One impact of a neutral 25 eV Ar atom on rearranged form of bare monoclinic HfO2(001) (incident along the normal, on a line that passes 1.65 Å from O 0.1 Å below the top and 1.17 Å from O 1.7 Å below the top, slab at 0 K, depths below the host's highest atom, negative above it) was studied in r2SCAN molecular dynamics (remark: one trajectory, not a mean), where its distance from the projectile to its nearest atom (at 34.6 fs) equals 1.82 Å, its distance from the projectile to its nearest atom (at 40.8 fs) equals 2.02 Å, its distance from the projectile to its nearest atom (at 85.1 fs) equals 2.21 Å, its distance from the projectile to its nearest atom (at 143.1 fs) equals 2.54 Å, its distance from the projectile to its nearest atom (at 185.1 fs) equals 3.00 Å and its distance from the projectile to its nearest atom (at 242.1 fs) equals 3.84 Å.
One impact of a neutral 25 eV Ne atom on free monolayer of h-BN (incident along the normal, aimed at a point 0.1 Å from the highest B atom, on a line that passes 0.10 Å from B at the top and 1.38 Å from N at the top, slab at 0 K, depths below the host's highest atom, negative above it) was studied in r2SCAN molecular dynamics (remark: one trajectory, not a mean), where its distance from the projectile to its nearest atom (at 49.7 fs) equals 3.13 Å.
Within r2SCAN molecular dynamics, one impact of a neutral 25 eV O atom on restructured bare β-Si3N4(0001) surface (perpendicular incidence, aimed at a spot 0.1 Å from the uppermost Si, trajectory missing an Si 0.6 Å below the top by 0.10 Å and an N at the top by 1.66 Å, substrate temperature 0 K, depths below the highest host atom, negative above it) (remark: one trajectory, not a mean) is found to have a distance from the projectile to its nearest atom (at 0.5 fs) of 3.27 Å, a distance from the projectile to its nearest atom (at 4.1 fs) of 2.74 Å, a distance from the projectile to its nearest atom (at 7.7 fs) of 2.16 Å, a distance from the projectile to its nearest atom (at 11.3 fs) of 1.52 Å, a distance from the projectile to its nearest atom (at 14.9 fs) of 1.07 Å and a distance from the projectile to its nearest atom (at 18.8 fs) of 1.54 Å.
Within r2SCAN molecular dynamics, one impact of a neutral 25 eV Ar atom on clean TiN(100) surface (at normal incidence, aim 0.1 Å from the highest Ti, passing 0.10 Å from Ti at depth 0.2 Å and 0.10 Å from N at depth 2.2 Å, slab at T = 0 K, depths relative to the highest host atom (positive below, negative above)) (remark: one trajectory, not a mean) is found to have a distance from the projectile to its nearest atom (at 46.1 fs) of 2.67 Å, a distance from the projectile to its nearest atom (at 63.2 fs) of 3.11 Å, a distance from the projectile to its nearest atom (at 81.1 fs) of 3.37 Å, a distance from the projectile to its nearest atom (at 97.6 fs) of 3.59 Å, a distance from the projectile to its nearest atom (at 114.8 fs) of 3.77 Å and a distance from the projectile to its nearest atom (at 131.7 fs) of 4.19 Å.